Simulation summary

W3TiC4 (Cmmm) was studied in r2SCAN, where its average DOS within approximately ±0.2 eV of the Fermi level equals 0.416 states/eV per atom.
Within PBEsol, Hf4AsSnN2 (P-6m2) is found to have a bulk modulus B0 of 175 GPa.
CsKNa2Te2 (P-3m1) was studied in r2SCAN, where its hole conductivity effective mass (directional harmonic mean) equals 0.796 m₀.
ZrNiSi (P63mc) was studied in PET-OMat-S (machine-learned potential), where its average volume per atom equals 15.3 A^3/atom.
CuPt (Pmma) was studied in TM, where its average DOS within approximately ±0.4 eV of the Fermi level equals 1.016 states/eV per atom.
Ta3Nb3Ru2 (I4mm) was studied in r2SCAN, where its calculated density equals 12.61 g/cm^3, its mean NN distance equals 2.780 Å, its lattice parameter a equals 4.539 Å, its unit-cell parameter c equals 13.08 Å, its mean Ta–neighbor distance (8 nearest neighbors) equals 2.815 Å and its mean Nb–neighbor distance (8 nearest neighbors) equals 2.798 Å.
Within PET-OMat-S (machine-learned potential), PbGe3Se2Te2 (Cm) is found to have a Voigt–Reuss–Hill shear modulus of 15.21 GPa, a VRH Young's modulus of 39.11 GPa, a Poisson's ratio (Hill) of 0.286, a longitudinal sound speed in the polycrystalline material of 2.863 km/s, a S-wave velocity of the polycrystalline material of 1.567 km/s and a ΘD (elastic) of 171.1 K.
CsKPbF6 (P3m1) ((0001)-plane biaxial strain: -2%) was studied in GLLB-SC, where its computed minimum direct band gap equals 6.472 eV.
HgBe4S5 (I-4m2) (-3% uniaxial strain along [110], other dimensions held) was studied in r2SCAN, where its ΔE vs. the undeformed cell equals 6.253 meV atom⁻¹ and its σ_uniaxial (tensile > 0) equals -4.139 GPa.
Within r2SCAN, KLu2FeSe6 (R-3) is found to have an average DOS within approximately ±0.2 eV of the Fermi level of 0.589 states/eV per atom, a spin polarization near EF of 45.76 % and a maximum atom-resolved spin moment of 3.479 μ_B.
Within PBEsol, SrCaRh4Sn4 (Cmmm) (+1.5% [001] uniaxial strain) is found to have a frequency of the lowest Γ-point optical mode (negative values denote imaginary frequencies) of 50.79 cm⁻¹.
MnIr3 (Pm-3m) was studied in LDA, where its average DOS within approximately ±0.2 eV of the Fermi level equals 0.919 states/eV per atom, its ⟨vF⟩ equals 4.618 10⁵ m/s, its spin polarization near EF equals 17.38 % and its maximum atom-resolved spin moment equals 1.857 μ_B.